wurtzite ZnO (space group P63mc), Rh on Zn's site, neutral, 3 unpaired electrons, 1e20 defects/cm³, averaged over directions
functional: PBEsol (partly with r2SCAN force constants) + T-matrix and Boltzmann transport
remark: the same calculation in r2SCAN missed its lab check; leaves out scattering by the defect's spin or reorientation
200 K lattice thermal conductivity: 40.6 W/m·K
400 K lattice thermal conductivity: 21.7 W/m·K
600 K lattice thermal conductivity: 14.3 W/m·K

wurtzite gallium nitride, iron at an interstitial site, charge +3, 5 unpaired electrons, no free-carrier scattering, 1e20 defects/cm³, averaged over directions
functional: r2SCAN + T-matrix and Boltzmann transport
remark: this method missed its lab check on dopants that give free carriers; the defect's scattering is probably a little low; leaves out scattering by the defect's spin or reorientation
200 K lattice thermal conductivity: 148 W/m·K
400 K lattice thermal conductivity: 75.8 W/m·K
600 K lattice thermal conductivity: 54.6 W/m·K

4H-silicon carbide, lanthanum incorporated on the silicon sublattice, 4H polytype, quasi-cubic (k) Si site, neutral, 1 unpaired electron, 1e20 defects/cm³, averaged over directions
functional: r2SCAN + T-matrix and Boltzmann transport
remark: this method missed its lab check; leaves out scattering by the defect's spin or reorientation
200 K lattice thermal conductivity: 157 W/m·K
400 K lattice thermal conductivity: 100 W/m·K
600 K lattice thermal conductivity: 75.7 W/m·K

zinc-blende boron phosphide, titanium at an interstitial site, charge +1, 3 unpaired electrons, no free-carrier scattering, 1e20 defects/cm³
functional: PBEsol (partly with r2SCAN force constants) + T-matrix and Boltzmann transport
remark: the same calculation in r2SCAN missed its lab check on dopants that give free carriers; leaves out scattering by the defect's spin or reorientation
200 K lattice thermal conductivity: 310 W/m·K
400 K lattice thermal conductivity: 146 W/m·K
600 K lattice thermal conductivity: 105 W/m·K

cubic BAs (space group F-43m), Ni on B's site, charge +1, no free-carrier scattering, 1e20 defects/cm³
functional: PBEsol (partly with r2SCAN force constants) + T-matrix and Boltzmann transport
remark: the same calculation in r2SCAN missed its lab check on dopants that give free carriers; rough, as its electronic state depends on the k-points; the force constants are rough; sensitive to a small gap between the defect's levels
200 K lattice thermal conductivity: 111 W/m·K
400 K lattice thermal conductivity: 79.4 W/m·K
600 K lattice thermal conductivity: 66.3 W/m·K

zinc-blende Ge0.5Si0.5, gold incorporated on the germanium sublattice, ordered model, charge +1, no free-carrier scattering, 1e20 defects/cm³
functional: r2SCAN + T-matrix and Boltzmann transport
remark: this method missed its lab check on dopants that give free carriers; rough, as its electronic state depends on the k-points; the real, disordered material conducts heat much less well
200 K lattice thermal conductivity: 24.3 W/m·K
400 K lattice thermal conductivity: 17.9 W/m·K
600 K lattice thermal conductivity: 14.8 W/m·K

monoclinic hafnium oxide, magnesium incorporated on the hafnium sublattice, charge +1, 1 unpaired electron, no free-carrier scattering, 1e20 defects/cm³, averaged over directions
functional: r2SCAN + T-matrix and Boltzmann transport
remark: this method missed its lab check on dopants that give free carriers; the defect's scattering is probably a little low; leaves out scattering by the defect's spin or reorientation; the host's anharmonic force constants fit less well than usual; rough, as a distortion around the defect is nearly unstable
200 K lattice thermal conductivity: 11.6 W/m·K
400 K lattice thermal conductivity: 6.97 W/m·K
600 K lattice thermal conductivity: 5.14 W/m·K

zinc telluride (space group F-43m, No. 216), fluorine incorporated on the tellurium sublattice, charge +1, F relaxed off the site, no free-carrier scattering, 1e20 defects/cm³
functional: PBEsol (partly with r2SCAN force constants) + T-matrix and Boltzmann transport
remark: the same calculation in r2SCAN missed its lab check on dopants that give free carriers; the defect's scattering is probably a little low
200 K lattice thermal conductivity: 8.74 W/m·K
400 K lattice thermal conductivity: 5.64 W/m·K
600 K lattice thermal conductivity: 4.19 W/m·K